First-principles data

Crystal, Space group, Method, Remark, ΔE_mix vs. F-43m MgPtSb and F-43m YPtSb [meV/atom]
YMg3Pt4Sb4 (yttrium magnesium platinum antimonide), "P-43m, no. 215", HSE, doubtful: it includes the strain energy of another functional's geometry, 34.52